Relaxed structures from a DFT study of these cases:
- a Si dangling bond (backed by two Si and one O) with added O near the interface of HfO2 on Si(001)
- a Si dangling bond (backed by two Si and one O) near the interface of HfO2 on Si(001)

They can include metastable forms and reference structures, such as a clean host or a free molecule. Learned potentials proposed many of the starting structures, and made any amorphous part.

A periodic cell (H3Hf39O91Si104, charge +1), relaxed in r2SCAN:
237
Lattice="10.8885 0 0 0 10.8885 0 -0.3885 -0.5417 31.6355" pbc="T T T"
O 1.348 9.289 0.193
O 1.19 4.068 0.279
Si 7.652 8.358 0.344
Si 0.193 10.435 0.365
Si 5.358 10.673 0.407
Si 2.437 3.029 0.479
Si 2.469 8.137 0.514
Si 0.012 5.152 0.611
Si 7.49 3.127 0.735
Si 5.883 4.922 0.725
Si 1.276 1.267 1.646
Si 9.35 9.44 1.663
Si 6.562 1.285 1.819
Si 3.935 9.434 1.83
Si 9.339 3.993 1.907
Si 4.005 4.059 1.889
Si 1.207 6.712 1.893
Si 6.73 6.762 1.879
Si 2.579 -0.045 3.135
Si 10.771 2.563 3.108
Si 10.676 8.1 3.136
Si 8.039 10.82 3.084
Si 5.241 2.609 3.248
Si 2.618 5.401 3.224
Si 5.304 8.085 3.194
Si 8.086 5.433 3.273
Si 9.373 1.278 4.496
Si 1.213 3.99 4.489
Si 6.639 4.032 4.536
Si 1.168 9.487 4.478
Si 6.676 9.482 4.497
Si 3.886 1.277 4.586
Si 3.928 6.772 4.584
Si 9.412 6.782 4.612
Si 5.306 -0.076 5.888
Si 10.715 -0.071 5.887
Si 2.545 2.661 5.917
Si 8.023 2.654 5.871
Si 5.284 5.381 5.919
Si 10.78 5.366 5.893
Si 2.533 8.133 5.884
Si 8.009 8.133 5.911
Si 1.162 1.316 7.245
Si 6.64 1.313 7.248
Si 9.368 4.036 7.224
Si 6.635 6.774 7.25
Si 3.909 9.482 7.234
Si 3.901 4.036 7.274
Si 1.202 6.756 7.267
Si 9.349 9.491 7.276
Si 2.551 -0.045 8.588
Si 7.988 -0.046 8.647
Si 5.277 2.666 8.626
Si 10.713 2.68 8.615
Si 8.014 5.403 8.584
Si 5.258 8.114 8.61
Si 10.712 8.107 8.632
Si 2.557 5.395 8.656
Si 6.64 4.074 9.94
Si 1.195 9.498 9.95
Si 3.872 1.319 9.968
Si 9.347 1.347 9.975
Si 1.163 4.038 9.998
Si 9.336 6.75 9.984
Si 3.918 6.771 9.996
Si 6.585 9.484 9.985
Si 10.74 -0.017 11.313
Si 8 2.739 11.322
Si 5.289 5.391 11.349
Si 2.546 8.14 11.336
Si 7.931 8.08 11.341
Si 5.211 -0.047 11.357
Si 2.53 2.665 11.372
Si 10.703 5.4 11.382
Si 6.556 1.425 12.595
Si 9.334 9.491 12.56
Si 3.916 4.035 12.689
Si 1.215 6.769 12.69
Si 1.168 1.321 12.762
Si 9.335 4.059 12.763
Si 6.6 6.726 12.776
Si 3.853 9.484 12.754
Si 7.965 0.038 13.81
Si 10.668 8.146 13.953
Si -0.159 2.72 14.146
Si 5.258 2.699 14.116
Si 2.621 5.413 14.075
Si 5.187 8.078 14.124
Si 2.514 -0.04 14.174
Si 7.964 5.365 14.192
Si 6.633 9.595 15.125
Si 9.213 1.326 15.294
Si 9.428 6.767 15.387
Si 1.09 9.421 15.424
Si 3.935 1.31 15.509
Si 1.267 4.097 15.467
Si 6.565 4.03 15.595
Si 3.889 6.724 15.614
Si 8.06 8.343 16.455
Si 10.288 10.598 16.568
Si 5.514 -0.011 16.748
Si 0.303 5.868 16.719
Si 1.96 7.623 16.656
Si 7.657 2.302 16.79
Si 2.861 2.956 16.86
Si 5.099 5.207 17.108
O 9.134 9.478 17.169
O 6.603 1.113 17.285
O 6.906 7.647 17.303
O 3.977 4.017 17.491
O 4.947 9.898 17.922
O 10.54 0.412 18.018
H 8.349 2.841 17.983
H 2.172 8.041 18.058
O 2.257 2.276 18.191
O -0.048 5.399 18.208
O 5.668 5.757 18.525
Hf 5.937 7.985 19.079
Hf 9.193 10.229 19.328
O 7.698 8.96 19.375
Hf 0.971 1.403 19.479
O 1.64 10.291 19.517
O 3.875 7.892 19.58
O 10.526 2.829 19.748
Hf 3.643 10.006 19.709
O 8.549 6.131 19.836
O 8.053 0.906 19.865
O 4.324 1.067 19.905
O 5.966 3.026 20.038
Hf 10.085 4.846 19.984
Hf 3.942 3.175 20.294
O 10.094 8.732 20.292
O 2.475 4.562 20.499
Hf 6.818 4.941 20.513
O 5.477 9.711 20.588
O 8.494 3.778 20.712
O 10.459 0.372 20.776
Hf 6.226 0.877 20.779
O 6.504 7.111 20.755
O 2.084 1.976 21.049
O 4.798 5.063 21.092
Hf 3.303 6.613 21.183
Hf 8.379 7.84 21.186
Hf 9.182 1.996 21.4
O 0.337 5.298 21.517
Hf 0.834 9.573 21.474
O 1.507 7.657 21.596
O 2.93 10.069 21.615
O 7.618 9.897 21.853
O 7.277 1.932 22.193
O 4.035 2.882 22.281
Hf 1.644 3.844 22.326
O 4.418 7.676 22.33
O 9.123 6.348 22.417
O -0.232 2.821 22.527
O 6.873 4.936 22.542
O 5.216 0.452 22.623
Hf 3.172 0.849 22.764
O 10.166 8.743 22.837
Hf 5.686 9.115 22.769
O 2.997 5.47 22.978
Hf 0.159 6.765 23.016
O 1.075 -0.252 23.244
O 7.405 7.976 23.236
Hf 4.96 4.58 23.275
O 9.214 0.766 23.365
O 2.022 2.26 23.674
Hf 8.604 9.759 23.712
O 0.808 5.032 24.015
Hf 0.189 1.466 24.063
Hf 6.751 1.497 24.112
Hf 7.827 6.025 24.055
O 5.881 3.231 24.44
O 1.597 7.712 24.403
O 6.659 10.358 24.407
O 3.308 -0.279 24.471
O 5.73 5.999 24.553
O 9.906 6.674 24.835
O 4.964 8.57 24.771
O 3.666 4.295 25.108
O 8.494 4.42 25.218
Hf 2.557 6.005 25.168
Hf 1.644 9.572 25.281
O 0.195 2.846 25.483
O 5.136 1.298 25.597
O 7.988 1.525 25.746
Hf 10.523 4.806 25.736
O 8.842 9.64 25.694
O 0.739 0.421 25.772
O 7.63 7.081 25.859
Hf 4.773 10.255 25.904
Hf 5.629 7.235 26.141
Hf 4.457 3.016 26.354
O 1.359 5.418 26.558
Hf 9.405 7.774 26.577
O 3.632 6.87 26.671
O 0.306 8.792 26.728
O 3.029 9.573 26.796
Hf 7.866 3.286 26.864
O 6.011 4.187 26.903
O 6.207 9.179 27.074
Hf 8.027 -0.134 27.304
Hf 0.512 1.873 27.308
O 2.575 2.678 27.284
O 9.84 3.428 27.348
O 9.885 6.035 27.517
O 9.825 0.556 27.829
O 4.557 0.316 27.951
O 7.143 1.688 28.029
O 6.159 6.717 28.15
O 8.9 8.942 28.207
O 1.44 0.314 28.528
Hf -0.075 9.781 28.634
O 3.841 5.2 28.75
O 4.802 2.911 28.753
O 7.91 4.292 28.758
Hf 2.698 6.832 28.828
Hf 3.093 10.056 28.793
Hf 5.965 4.851 28.891
Hf 10.217 4.68 28.988
O 1.613 8.632 29.037
O 0.6 3.007 29.055
Hf 2.579 3.611 29.085
O 6.958 -0.467 29.21
O 1.306 5.394 29.22
O 4.306 8.411 29.163
Hf 6.337 8.482 29.16
Hf 5.692 1.165 29.281
O 7.511 7.359 30.458
O 10.235 10.239 30.51
O 4.426 -0.065 30.643
O 2.814 2.406 30.696
O 5.505 4.813 30.82
H 7.329 2.266 30.895
O 9.806 5.109 30.899
O 2.788 6.926 30.891
O 6.076 8.973 31.571

A periodic cell (H3Hf39O91Si104, net moment 1 μB), relaxed in r2SCAN:
237
Lattice="10.8885 0 0 0 10.8885 0 -0.3885 -0.5417 31.6355" pbc="T T T"
O 1.348 9.31 0.182
O 1.191 4.089 0.265
Si 7.655 8.373 0.358
Si 0.194 10.457 0.376
Si 5.36 10.69 0.416
Si 2.436 3.05 0.487
Si 2.463 8.164 0.548
Si 0.011 5.17 0.616
Si 7.484 3.147 0.741
Si 5.879 4.945 0.734
Si 1.274 1.29 1.648
Si 9.35 9.462 1.666
Si 6.559 1.305 1.823
Si 3.934 9.46 1.839
Si 9.338 4.014 1.906
Si 3.998 4.081 1.89
Si 1.198 6.73 1.898
Si 6.727 6.783 1.886
Si 2.577 -0.017 3.144
Si 8.038 -0.047 3.09
Si 10.764 2.583 3.113
Si 10.669 8.12 3.146
Si 2.611 5.422 3.231
Si 5.303 8.112 3.201
Si 5.237 2.634 3.252
Si 8.083 5.454 3.278
Si 9.379 1.29 4.506
Si 1.218 4.001 4.497
Si 6.646 4.045 4.542
Si 1.173 9.5 4.482
Si 6.684 9.496 4.505
Si 3.893 1.292 4.595
Si 3.932 6.785 4.587
Si 9.419 6.792 4.62
Si 5.311 -0.059 5.896
Si 10.718 -0.057 5.894
Si 2.547 2.675 5.925
Si 8.025 2.67 5.878
Si 5.287 5.398 5.924
Si 10.783 5.38 5.901
Si 2.536 8.149 5.889
Si 8.013 8.148 5.918
Si 9.383 4.039 7.235
Si 3.922 9.487 7.243
Si 1.176 1.318 7.256
Si 6.655 1.318 7.26
Si 3.914 4.041 7.282
Si 1.218 6.76 7.277
Si 6.649 6.781 7.258
Si 9.364 9.493 7.287
Si 2.561 -0.038 8.596
Si 5.288 2.674 8.635
Si 10.724 2.688 8.623
Si 8.025 5.412 8.591
Si 5.268 8.122 8.618
Si 10.723 8.115 8.64
Si 8 -0.039 8.655
Si 2.569 5.404 8.665
Si 3.891 1.315 9.979
Si 9.368 1.345 9.988
Si 1.184 4.036 10.009
Si 6.662 4.074 9.95
Si 9.358 6.748 9.996
Si 3.94 6.769 10.01
Si 1.216 9.495 9.962
Si 6.605 9.482 9.995
Si -0.129 -0.016 11.322
Si 8.019 2.741 11.329
Si 2.564 8.142 11.346
Si 7.949 8.081 11.347
Si 5.228 -0.045 11.365
Si 2.548 2.666 11.38
Si 5.309 5.391 11.359
Si 10.722 5.401 11.39
Si 6.58 1.422 12.606
Si 9.356 9.487 12.569
Si 3.938 4.029 12.702
Si 1.239 6.766 12.703
Si 1.192 1.317 12.773
Si 9.359 4.055 12.774
Si 6.623 6.723 12.787
Si 3.877 9.48 12.767
Si 7.986 0.036 13.81
Si 10.687 8.144 13.956
Si 5.276 2.695 14.124
Si 2.643 5.41 14.082
Si 5.212 8.077 14.131
Si 2.537 -0.04 14.183
Si -0.135 2.718 14.153
Si 7.988 5.364 14.2
Si 6.662 9.592 15.137
Si 9.235 1.319 15.297
Si 9.452 6.767 15.399
Si 1.111 9.418 15.43
Si 3.956 1.307 15.53
Si 1.293 4.094 15.482
Si 6.586 4.027 15.605
Si 3.913 6.721 15.623
Si 8.085 8.34 16.453
Si 10.31 10.596 16.569
Si 0.325 5.865 16.72
Si 1.98 7.618 16.658
Si 5.537 -0.013 16.75
Si 7.678 2.297 16.789
Si 2.885 2.957 16.869
Si 5.122 5.206 17.113
O 9.157 9.478 17.182
O 6.627 1.109 17.299
O 6.937 7.647 17.316
O 4 4.017 17.516
O 4.974 9.897 17.936
O 10.56 0.416 18.022
H 8.375 2.834 17.981
H 2.186 8.037 18.061
O 2.283 2.289 18.213
O -0.031 5.404 18.214
O 5.691 5.76 18.534
Hf 5.954 7.991 19.072
Hf 9.207 10.234 19.326
O 7.708 8.972 19.387
Hf 0.984 1.407 19.478
O 1.657 10.297 19.524
O 3.892 7.898 19.587
Hf 3.661 10.011 19.71
O 10.54 2.834 19.754
O 8.564 6.142 19.845
O 8.067 0.91 19.872
O 4.335 1.074 19.911
O 5.974 3.031 20.047
Hf 10.099 4.853 19.982
Hf 3.947 3.182 20.284
O 10.106 8.74 20.298
O 2.482 4.571 20.503
Hf 6.827 4.952 20.511
O 5.488 9.723 20.602
O 8.503 3.784 20.706
O 10.472 0.378 20.779
Hf 6.237 0.889 20.783
O 6.516 7.121 20.758
O 2.093 1.981 21.054
O 4.806 5.073 21.092
Hf 3.317 6.623 21.187
Hf 8.388 7.849 21.191
Hf 9.194 2.004 21.398
O 0.345 5.307 21.519
Hf 0.847 9.582 21.477
O 1.519 7.665 21.602
O 2.945 10.077 21.621
O 7.626 9.907 21.863
O 7.293 1.942 22.198
O 4.039 2.895 22.278
Hf 1.655 3.852 22.328
O 4.431 7.683 22.338
O 9.132 6.358 22.426
O -0.222 2.828 22.53
O 6.881 4.948 22.543
O 5.227 0.469 22.63
Hf 3.183 0.86 22.765
O 10.177 8.753 22.844
Hf 5.696 9.128 22.774
O 3.005 5.478 22.983
Hf 0.169 6.772 23.021
O 1.087 -0.244 23.246
O 7.413 7.985 23.242
Hf 4.968 4.589 23.275
O 9.226 0.773 23.37
O 2.032 2.269 23.679
Hf 8.615 9.767 23.718
O 0.812 5.037 24.016
Hf 0.2 1.472 24.065
Hf 6.764 1.507 24.116
Hf 7.833 6.034 24.06
O 5.889 3.239 24.437
O 1.605 7.718 24.411
O 6.669 10.37 24.411
O 3.318 -0.266 24.477
O 5.739 6.008 24.557
O 9.915 6.684 24.842
O 4.976 8.584 24.778
O 3.676 4.298 25.109
O 8.497 4.428 25.222
Hf 2.565 6.007 25.179
Hf 1.656 9.578 25.291
O 0.197 2.851 25.485
O 5.151 1.31 25.608
Hf 10.528 4.812 25.739
O 8.848 9.65 25.7
O 0.751 0.429 25.774
O 7.997 1.535 25.752
O 7.639 7.09 25.866
Hf 4.782 10.267 25.912
Hf 5.635 7.246 26.148
Hf 4.465 3.025 26.363
O 1.367 5.402 26.559
Hf 9.414 7.785 26.584
O 3.645 6.876 26.665
O 0.313 8.804 26.732
O 3.039 9.586 26.804
Hf 7.871 3.298 26.874
O 6.016 4.2 26.906
O 6.215 9.193 27.082
Hf 8.032 -0.124 27.31
Hf 0.519 1.883 27.31
O 2.584 2.684 27.288
O 9.846 3.439 27.351
O 9.895 6.046 27.521
O 9.832 0.567 27.831
O 4.565 0.33 27.96
O 7.15 1.699 28.034
O 6.164 6.734 28.159
O 8.908 8.952 28.214
O 1.447 0.325 28.532
Hf -0.07 9.795 28.648
O 4.809 2.923 28.757
O 7.915 4.304 28.76
O 3.846 5.213 28.752
Hf 3.103 10.073 28.806
Hf 5.97 4.866 28.899
Hf 2.713 6.851 28.889
Hf 10.229 4.693 28.995
O 1.621 8.645 29.04
O 0.608 3.019 29.052
Hf 2.585 3.622 29.09
O 6.967 -0.452 29.216
O 1.314 5.408 29.232
O 4.312 8.424 29.177
Hf 6.346 8.496 29.178
Hf 5.701 1.179 29.295
O 7.516 7.375 30.468
O 10.24 10.261 30.514
O 4.429 -0.052 30.642
O 2.814 2.421 30.697
O 5.508 4.832 30.823
H 7.311 2.284 30.896
O 9.812 5.127 30.896
O 2.789 6.944 30.923
O 6.076 8.988 31.566

A periodic cell (H3Hf39O91Si104, charge -1), relaxed in r2SCAN:
237
Lattice="10.8885 0 0 0 10.8885 0 -0.3885 -0.5417 31.6355" pbc="T T T"
O 1.336 9.306 0.17
O 1.178 4.086 0.251
Si 7.642 8.367 0.355
Si 0.181 10.452 0.372
Si 5.346 10.682 0.411
Si 2.421 3.044 0.484
Si -0.003 5.164 0.612
Si 2.447 8.16 0.552
Si 7.468 3.141 0.736
Si 5.864 4.941 0.73
Si 1.26 1.285 1.646
Si 9.336 9.457 1.663
Si 6.545 1.299 1.819
Si 3.921 9.455 1.837
Si 9.324 4.008 1.901
Si 3.983 4.076 1.886
Si 1.181 6.724 1.897
Si 6.714 6.778 1.883
Si 8.024 -0.051 3.087
Si 2.563 -0.022 3.142
Si 10.748 2.579 3.112
Si 10.655 8.114 3.145
Si 5.222 2.628 3.249
Si 2.596 5.416 3.229
Si 5.29 8.106 3.199
Si 8.07 5.449 3.274
Si 9.367 1.281 4.507
Si 1.207 3.992 4.499
Si 6.635 4.037 4.541
Si 1.161 9.492 4.484
Si 6.674 9.489 4.505
Si 3.883 1.284 4.596
Si 3.92 6.776 4.587
Si 9.408 6.783 4.621
Si 5.3 -0.067 5.894
Si 10.705 -0.065 5.892
Si 2.535 2.667 5.923
Si 8.013 2.663 5.875
Si 5.276 5.39 5.922
Si 10.771 5.373 5.9
Si 2.525 8.141 5.887
Si 8.002 8.141 5.915
Si 9.374 4.028 7.238
Si 3.913 9.476 7.244
Si 1.167 1.306 7.259
Si 6.647 1.308 7.262
Si 3.907 4.03 7.285
Si 1.21 6.75 7.28
Si 6.641 6.77 7.259
Si 9.357 9.481 7.289
Si 2.553 -0.047 8.592
Si 5.28 2.663 8.632
Si 10.714 2.677 8.62
Si 8.017 5.403 8.587
Si 5.258 8.111 8.615
Si 10.715 8.105 8.636
Si 7.992 -0.05 8.651
Si 2.561 5.395 8.662
Si 3.886 1.3 9.982
Si 9.363 1.331 9.99
Si 1.178 4.023 10.011
Si 6.659 4.061 9.952
Si 9.353 6.734 9.998
Si 3.935 6.756 10.014
Si 1.212 9.481 9.963
Si 6.599 9.469 9.996
Si -0.133 -0.029 11.316
Si 8.014 2.728 11.323
Si 2.559 8.131 11.343
Si 7.942 8.067 11.338
Si 5.222 -0.057 11.358
Si 2.541 2.654 11.371
Si 5.304 5.377 11.356
Si 10.717 5.388 11.383
Si 6.576 1.408 12.608
Si 9.348 9.476 12.567
Si 3.932 4.014 12.704
Si 1.232 6.754 12.704
Si 1.188 1.303 12.773
Si 9.356 4.04 12.774
Si 6.618 6.71 12.788
Si 3.874 9.466 12.769
Si 7.978 0.023 13.793
Si 10.679 8.131 13.944
Si -0.136 2.705 14.147
Si 5.265 2.679 14.116
Si 2.637 5.397 14.071
Si 5.211 8.065 14.123
Si 2.533 -0.051 14.177
Si 7.987 5.351 14.19
Si 6.669 9.575 15.139
Si 9.231 1.3 15.285
Si 9.452 6.753 15.399
Si 1.106 9.403 15.421
Si 3.952 1.29 15.544
Si 1.297 4.079 15.489
Si 6.581 4.011 15.597
Si 3.911 6.705 15.618
Si 8.089 8.323 16.432
Si 1.973 7.599 16.643
Si 10.308 10.582 16.555
Si 5.537 -0.03 16.735
Si 0.322 5.849 16.703
Si 7.673 2.278 16.771
Si 2.888 2.945 16.865
Si 5.121 5.191 17.1
O 9.159 9.465 17.185
O 6.627 1.092 17.302
O 6.95 7.634 17.32
O 4.003 4.004 17.534
O 4.979 9.882 17.941
O 10.558 0.411 18.01
H 8.375 2.818 17.96
H 2.172 8.022 18.047
O 2.294 2.298 18.234
O -0.039 5.4 18.207
O 5.693 5.749 18.527
Hf 5.948 7.986 19.043
Hf 9.198 10.225 19.306
O 7.693 8.973 19.39
Hf 0.972 1.398 19.46
O 1.649 10.29 19.52
O 3.883 7.89 19.581
O 10.53 2.827 19.749
Hf 3.655 10.001 19.696
O 8.555 6.141 19.842
O 8.056 0.9 19.868
O 4.316 1.067 19.908
O 5.954 3.023 20.042
Hf 10.089 4.849 19.963
Hf 3.921 3.176 20.244
O 10.092 8.736 20.291
O 2.463 4.567 20.491
Hf 6.809 4.951 20.487
O 5.47 9.725 20.607
O 8.485 3.778 20.68
O 6.501 7.119 20.744
O 10.461 0.372 20.769
Hf 6.223 0.892 20.771
O 2.073 1.972 21.047
O 4.788 5.07 21.072
Hf 3.307 6.62 21.172
Hf 8.37 7.843 21.178
Hf 9.183 2.002 21.379
O 0.327 5.3 21.509
Hf 0.836 9.578 21.465
O 1.504 7.659 21.592
O 2.933 10.072 21.613
O 7.606 9.903 21.866
O 7.284 1.942 22.187
O 4.013 2.898 22.253
Hf 1.645 3.844 22.312
O 4.419 7.675 22.331
O 9.117 6.354 22.422
O -0.236 2.821 22.522
O 6.863 4.947 22.525
O 5.218 0.479 22.625
Hf 3.173 0.862 22.744
O 10.162 8.746 22.838
Hf 5.68 9.125 22.76
O 2.99 5.472 22.971
Hf 0.154 6.764 23.008
O 1.072 -0.255 23.24
O 7.394 7.977 23.235
Hf 4.952 4.581 23.253
O 9.209 0.765 23.366
O 2.02 2.261 23.671
Hf 8.6 9.759 23.707
O 0.796 5.03 24.005
Hf 7.815 6.027 24.048
Hf 0.187 1.465 24.051
Hf 6.752 1.501 24.101
O 5.871 3.23 24.416
O 1.593 7.711 24.402
O 6.65 10.364 24.407
O 3.308 -0.268 24.464
O 5.722 5.997 24.548
O 9.902 6.676 24.835
O 4.959 8.576 24.771
O 3.659 4.288 25.096
O 8.48 4.42 25.212
Hf 2.551 5.998 25.168
Hf 1.646 9.574 25.276
O 0.179 2.842 25.474
O 5.14 1.306 25.604
O 7.979 1.527 25.746
Hf 10.513 4.805 25.727
O 8.828 9.642 25.693
O 0.74 0.423 25.764
O 7.624 7.08 25.858
Hf 4.771 10.261 25.899
Hf 5.619 7.238 26.138
Hf 4.448 3.019 26.352
O 1.352 5.389 26.547
Hf 9.401 7.779 26.573
O 3.632 6.863 26.653
O 0.298 8.8 26.718
O 3.028 9.581 26.793
Hf 7.856 3.289 26.865
O 6.001 4.19 26.897
O 6.2 9.186 27.075
Hf 8.015 -0.132 27.302
Hf 0.504 1.875 27.299
O 2.57 2.675 27.28
O 9.83 3.432 27.341
O 9.882 6.04 27.513
O 9.818 0.558 27.821
O 4.553 0.323 27.954
O 7.139 1.692 28.032
O 6.148 6.726 28.153
O 8.895 8.945 28.205
O 1.434 0.317 28.522
Hf -0.084 9.788 28.641
O 7.9 4.299 28.75
O 3.831 5.204 28.745
O 4.796 2.914 28.752
Hf 3.091 10.066 28.795
Hf 5.953 4.857 28.893
Hf 2.7 6.844 28.897
O 0.593 3.011 29.041
Hf 10.215 4.686 28.988
O 1.607 8.636 29.026
Hf 2.57 3.613 29.084
O 6.954 -0.461 29.208
O 1.299 5.399 29.223
O 4.296 8.416 29.17
Hf 6.333 8.487 29.175
Hf 5.688 1.171 29.293
O 7.505 7.37 30.462
O 10.23 10.254 30.505
O 4.415 -0.062 30.632
O 2.796 2.414 30.69
O 5.497 4.827 30.815
H 7.29 2.278 30.889
O 9.801 5.121 30.886
O 2.771 6.938 30.922
O 6.061 8.98 31.552

A periodic cell (H3Hf39O91Si104, charge -1), relaxed in HSE06:
237
Lattice="10.8885 0 0 0 10.8885 0 -0.3885 -0.5417 31.6355" pbc="T T T"
O 1.341 9.324 0.215
O 1.177 4.09 0.294
Si 7.65 8.393 0.383
Si 0.191 10.473 0.394
Si 5.363 10.705 0.436
Si 2.427 3.061 0.512
Si 0.003 5.177 0.629
Si 2.449 8.183 0.603
Si 7.476 3.158 0.788
Si 5.882 4.956 0.762
Si 1.266 1.303 1.673
Si 9.345 9.479 1.686
Si 6.551 1.313 1.857
Si 9.334 4.031 1.931
Si 3.992 4.093 1.908
Si 1.181 6.736 1.924
Si 6.722 6.8 1.907
Si 3.932 9.482 1.865
Si 8.033 -0.036 3.114
Si 10.756 2.596 3.134
Si 2.569 -0.001 3.167
Si 2.602 5.431 3.25
Si 5.295 8.125 3.222
Si 10.657 8.131 3.166
Si 5.225 2.645 3.272
Si 8.076 5.47 3.295
Si 9.374 1.3 4.527
Si 1.214 4.007 4.518
Si 1.167 9.508 4.5
Si 6.681 9.504 4.525
Si 3.887 1.302 4.619
Si 6.64 4.055 4.555
Si 3.925 6.793 4.604
Si 9.412 6.802 4.642
Si 5.305 -0.052 5.908
Si 10.711 -0.051 5.905
Si 2.539 2.683 5.94
Si 8.016 2.68 5.887
Si 5.28 5.405 5.933
Si 10.777 5.388 5.913
Si 2.528 8.156 5.899
Si 8.005 8.156 5.932
Si 9.378 4.043 7.246
Si 1.171 1.319 7.27
Si 6.652 1.323 7.272
Si 3.912 4.045 7.296
Si 1.215 6.764 7.29
Si 6.644 6.783 7.269
Si 3.917 9.489 7.253
Si 9.361 9.497 7.301
Si 2.556 -0.035 8.597
Si 5.283 2.676 8.638
Si 10.716 2.689 8.624
Si 8.02 5.415 8.591
Si 5.261 8.123 8.62
Si 10.718 8.118 8.642
Si 7.995 -0.035 8.657
Si 2.565 5.408 8.668
Si 3.889 1.311 9.983
Si 9.366 1.343 9.993
Si 1.181 4.034 10.011
Si 6.662 4.073 9.953
Si 9.356 6.745 9.999
Si 3.939 6.768 10.017
Si 1.215 9.493 9.965
Si 6.601 9.482 9.997
Si -0.132 -0.019 11.313
Si 8.017 2.74 11.321
Si 2.561 8.142 11.34
Si 7.943 8.077 11.333
Si 5.225 -0.047 11.357
Si 2.541 2.662 11.366
Si 5.306 5.387 11.352
Si 10.718 5.398 11.38
Si 6.58 1.418 12.6
Si 9.349 9.484 12.559
Si 3.933 4.021 12.691
Si 1.234 6.763 12.696
Si 1.19 1.312 12.766
Si 9.358 4.05 12.769
Si 6.621 6.72 12.78
Si 3.876 9.475 12.763
Si 7.979 0.03 13.783
Si 10.68 8.138 13.932
Si -0.135 2.713 14.136
Si 5.267 2.688 14.099
Si 2.636 5.403 14.054
Si 5.212 8.073 14.111
Si 2.534 -0.044 14.165
Si 7.988 5.362 14.179
Si 6.668 9.583 15.129
Si 9.235 1.304 15.271
Si 9.453 6.764 15.387
Si 1.105 9.408 15.405
Si 3.954 1.299 15.522
Si 1.298 4.088 15.47
Si 6.578 4.022 15.578
Si 3.91 6.706 15.594
Si 8.092 8.337 16.421
Si 10.31 10.586 16.546
Si 1.974 7.598 16.616
Si 5.534 -0.018 16.72
Si 7.671 2.286 16.74
Si 0.32 5.852 16.685
Si 2.888 2.951 16.841
Si 5.117 5.198 17.082
O 9.161 9.475 17.175
O 6.624 1.106 17.269
O 6.956 7.66 17.316
O 4 4.01 17.5
H 8.37 2.821 17.932
O 4.979 9.908 17.934
O 10.57 0.403 18.003
H 2.192 8.017 18.017
O 2.285 2.288 18.193
O -0.046 5.403 18.186
O 5.687 5.759 18.504
Hf 5.961 7.989 19.044
Hf 9.213 10.226 19.303
O 7.712 8.966 19.399
Hf 0.991 1.402 19.45
O 1.668 10.3 19.519
O 3.897 7.905 19.582
O 10.547 2.827 19.749
Hf 3.675 10.013 19.701
O 8.071 0.893 19.878
O 4.336 1.078 19.93
O 8.574 6.137 19.859
Hf 10.107 4.847 19.953
O 5.97 3.027 20.067
Hf 3.945 3.185 20.276
O 10.103 8.745 20.297
O 2.488 4.581 20.505
Hf 6.83 4.951 20.508
O 5.488 9.732 20.605
O 8.507 3.778 20.679
O 6.519 7.111 20.734
O 10.48 0.376 20.758
Hf 6.24 0.891 20.787
O 2.096 1.992 21.035
O 4.808 5.074 21.088
Hf 3.324 6.628 21.179
Hf 8.383 7.843 21.179
Hf 9.203 2.002 21.376
O 0.337 5.302 21.506
Hf 0.848 9.583 21.464
O 1.518 7.665 21.598
O 2.941 10.083 21.612
O 7.611 9.901 21.879
O 7.309 1.933 22.201
O 4.027 2.906 22.273
Hf 1.653 3.853 22.316
O 4.438 7.684 22.33
O 9.133 6.365 22.434
O -0.219 2.818 22.521
O 6.881 4.946 22.539
O 5.229 0.479 22.634
Hf 3.182 0.863 22.748
O 10.18 8.753 22.84
Hf 5.696 9.13 22.771
O 3.007 5.486 22.976
Hf 0.167 6.771 23.012
O 1.094 -0.248 23.241
O 7.41 7.98 23.237
Hf 4.965 4.594 23.266
O 9.239 0.757 23.367
O 2.029 2.264 23.663
Hf 8.612 9.76 23.711
O 0.809 5.037 24.003
Hf 0.203 1.466 24.052
Hf 6.755 1.505 24.113
Hf 7.833 6.033 24.06
O 5.869 3.231 24.434
O 1.6 7.715 24.416
O 6.669 10.37 24.41
O 3.326 -0.272 24.469
O 5.751 5.999 24.559
O 9.917 6.676 24.842
O 4.988 8.579 24.781
O 3.676 4.299 25.09
O 8.494 4.425 25.229
Hf 2.559 6.002 25.176
Hf 1.664 9.58 25.282
O 0.189 2.84 25.479
O 5.153 1.303 25.612
Hf 10.527 4.804 25.73
O 8.845 9.641 25.697
O 0.765 0.431 25.764
O 7.983 1.532 25.754
O 7.646 7.085 25.868
Hf 4.791 10.259 25.904
Hf 5.639 7.237 26.153
Hf 4.468 3.029 26.337
O 1.364 5.372 26.543
O 3.658 6.853 26.646
Hf 9.425 7.783 26.577
O 0.317 8.813 26.731
O 3.049 9.587 26.798
Hf 7.877 3.293 26.883
O 6.014 4.178 26.922
O 6.209 9.179 27.088
Hf 8.044 -0.128 27.31
Hf 0.532 1.883 27.3
O 2.605 2.685 27.29
O 9.854 3.439 27.35
O 9.906 6.046 27.518
O 9.846 0.564 27.826
O 4.581 0.321 27.965
O 7.172 1.691 28.048
O 6.162 6.726 28.174
O 8.926 8.956 28.207
O 1.457 0.321 28.525
Hf -0.061 9.797 28.651
O 4.819 2.917 28.793
O 7.919 4.303 28.754
O 3.854 5.218 28.789
Hf 3.111 10.072 28.79
Hf 5.97 4.85 28.918
O 0.624 3.024 29.035
Hf 10.245 4.694 28.992
Hf 2.726 6.857 28.968
O 1.632 8.644 29.041
Hf 2.598 3.618 29.098
O 6.978 -0.464 29.209
O 1.328 5.406 29.241
O 4.31 8.425 29.196
Hf 6.346 8.491 29.186
Hf 5.716 1.169 29.299
O 7.511 7.399 30.493
O 10.262 10.264 30.521
O 4.451 -0.04 30.653
O 2.791 2.436 30.718
O 5.538 4.822 30.845
H 7.3 2.292 30.943
O 9.829 5.119 30.892
O 2.772 6.959 30.975
O 6.074 9.003 31.589
